- H interstitial defect in amorphous InGaZnO₄, structure 8, 168 atoms per cell, E_F = E_C, μ = ½E(H₂): DD-PBE0 (remark: a learned potential made the glass; not checked against measurements) defect formation energy at the lowest-energy site, q = +1 -0.64 eV, formation energy of the charge -1 defect at its most stable site, with only hydrides counted in the -1 state 0.41 eV, energy of formation at the most favourable site as a hydroxyl group with two neighbouring trapped electrons (charge -1) -0.09 eV
- a-In-Ga-O (In:Ga = 3:1) containing an H_i defect, structure 1, 180 atoms per cell, E_F = E_C, μ = ½E(H₂): DD-PBE0 (remark: a learned potential made the glass; not checked against measurements) defect formation energy at the lowest-energy site, q = +1 -1.04 eV, formation energy of the charge -1 defect at its most stable site, with only hydrides counted in the -1 state 0.45 eV